Simulation summary

hydroxylated (101) face of α-cristobalite SiO₂ with 4.9 OH nm⁻² present as single silanols, band of the Si-O stretch of OH bonded to Hf and Si (one mode per cell) at the reacting site after the step O-HfI3* + NH3 → O-HfI2(NH2)* + HI (earlier: HfI4 binds at O-H and loses I as HI), 1.6 nm² cell
functional: DFT (PBEsol)
remark: not checked against measurements; another conformer than in r2SCAN+rVV10; the product may have lower forms; rough, from few k-points
total in-plane IR intensity per cell (both components added): 210 km/mol

clean Si(001)-2×1, band of the symmetric stretch of H bonded to two Si (one mode per cell) at the reacting site after the step Si2H6(g) → Si2H5* + H* (at the two atoms of one dimer (bare Si and bare Si)), 2.4 nm² cell
functional: rev-vdW-DF2
remark: not checked against measurements; the product may have lower forms
surface-normal component of the infrared intensity per cell: 12 km/mol